Simulation summary

- HfZrO4 (Pc), N on O's site next to Si on Hf's site, polar orthorhombic phase, Hf and Zr in alternate (001) planes, charge +2, spin 1/2, on the O site with 2 Hf and 2 Zr at a mean 2.19 Å, about C1 symmetry, nucleus: Si with 3 O at 1.64 to 1.66 Å and 1 N at 1.81 Å, part of the defect, 1.81 Å from the atom with the most spin: DD-PBE0 on HSE06 geometries (remark: the isotropic part lacks core polarization) isotropic ²⁹Si hyperfine coupling a 25.7 MHz, axial ²⁹Si hyperfine coupling b (A∥ = a + 2b) 0.69 MHz
- GaN (gallium nitride), pair made of a substitutional Cd impurity at the Ga site and an interstitial F atom, charge -1, spin 1/2, about C1 symmetry, nucleus: Ga with 4 N at 1.96 to 2.02 Å and 1 F at 1.99 Å, 2.02 Å from the atom with the most spin: r2SCAN on HSE06 geometries quadrupole coupling eQVzz/h of ⁶⁹Ga 16.8 MHz, net spin on the atom (in its Voronoi cell) -0.006 electrons